Simulation summary

crystal, symmetry, system, functional, remark, result
tetragonal-phase (P4mm) BaTiO3(001) with SrO-terminated SrRuO3(001) top and bottom contacts shorted together, -, "17-cation-layer film, TiO2 termination, biaxial epitaxial strain of -3%, SrRuO3 (cubic perovskite) strained to the film lattice, abrupt monodomain model", TASK on r2SCAN+rVV10 geometries, "the same calculation in r2SCAN+rVV10 missed its lab check; sensitive to spin; carriers spilled into the film in r2SCAN+rVV10, so barriers and fields reflect a pinned band edge, not the interface; includes any change in the interface's bonding", switching-induced shift of the electron injection barrier (P away from minus toward the electrode) 1.61 eV
InN, -, "Zn_In center, charge state -1, free-carrier scattering neglected, defect concentration 1 × 10²⁰ cm⁻³", r2SCAN + T-matrix and Boltzmann transport, this method missed its lab check on dopants that give free carriers; the defect's scattering is probably a little low, ⟨τ_ph-def⁻¹⟩ at 0.5 THz 0.0058 ns⁻¹; ⟨τ_ph-def⁻¹⟩ at 1 THz 0.10 ns⁻¹; ⟨τ_ph-def⁻¹⟩ at 1.5 THz 0.57 ns⁻¹; ⟨τ_ph-def⁻¹⟩ at 2 THz 2.1 ns⁻¹; ⟨τ_ph-def⁻¹⟩ at 3 THz 25 ns⁻¹; ⟨τ_ph-def⁻¹⟩ at 4 THz 24 ns⁻¹
OH-terminated amorphous TiO2 (4.1 OH nm⁻²), -, "reaction HfCl4 → HfCl4* (between the inhibitors) at a full inhibitor layer of 3-hexyne (bound by hexyne + H* → C6H11*; 2.7 per nm²), slab cell with a surface area of 1.46 nm²", rev-vdW-DF2//r2SCAN+rVV10, not checked against measurements; one patch of a glass that a learned potential made, "final-state energy with products adsorbed, relative to reactants at infinite separation -1.59 eV"
"methylated amorphous SiO2 (a model of SiOCH), with 2.8 Si-CH3 and 1.4 OH per nm²", -, "reaction O-H* + Ru(acac)2(CO)2 → O-Ru(acac)(CO)2* + Hacac (Ru(acac)2(CO)2 = bis(acetylacetonato)dicarbonylruthenium), 1.45 nm² cell", rev-vdW-DF2//r2SCAN+rVV10, r2SCAN+rVV10 missed its lab check on barriers; one patch of a glass that a learned potential made; the slab may have a lower form, activation energy from the adsorbed state 1.26 eV; apparent activation energy relative to the separated reactants 0.29 eV
product complex of the gas-phase silylation Mo(N(CH3)2)4 + SiH4 → Mo(N(CH3)2)3(SiH3) + HN(CH3)2, -, singlet state, ωB97X-D3(BJ), -, scissile Mo–N bond distance 2.43 Å; MBO of the Mo–N bond that breaks in the reaction 0.29; scissile H–Si bond distance 2.81 Å; MBO of the H–Si bond that breaks in the reaction 0.00; molybdenum–silicon distance for the bond that the reaction forms 2.50 Å; Mo–Si Mayer BO (bond made in the reaction) 0.99
ScAl3, Pm-3m, "isolated [110] nanowire with a diameter of 0.78 nm, made, wire stoichiometry Al12Sc4, 16 atoms in the 1D unit cell, temperature 300 K, axial current flow", r2SCAN, "not checked against measurements; magnetic here, unlike the bulk, perhaps spuriously; functionals differ widely on its moments; its moments gain little, and may vanish with more k-points", ballistic conductance 3.80 G₀; specific ballistic conductance G_b/A 0.624 ×10¹⁵ S/m²; ballistic conductance per unit area relative to bulk 1.09; (σ/τ)/(σ/τ)_bulk at equal constant τ 0.692; ratio of majority-spin to total ballistic conductance 65 %
InAs, -, "H_i center, q = +1, defect density 1×10²⁰ cm⁻³, RTA at 300 K, without phonon-carrier scattering", HSE06 (partly with r2SCAN force constants) + T-matrix and Boltzmann transport, "the same calculation in r2SCAN missed its lab check on dopants that give free carriers; the defect's scattering is probably a little low; rough, as an atom is too loosely held to be harmonic", phonon frequency at 50% thermal conductivity accumulation 0.94 THz; phonon MFP Λ at κ_cum/κ_L = 50% 220 nm
second transition state in the aqueous cleavage of the Si-C bond of SiF3-CH3 (a cluster model of a low-k organosilicate) by HF, -, "2 further explicit waters, etchant at 1 mol/L, associative path; at this point: Si-O forms, Si-C breaks and 2 H transfers", B3LYP-D4/C-PCM, -, r(Si–C_leaving) 2.024 Å; imaginary frequency (absolute value) 1072 cm⁻¹; length of the partially formed Si-O bond 3.038 Å; ∠(incoming group···central atom–leaving group) 59 °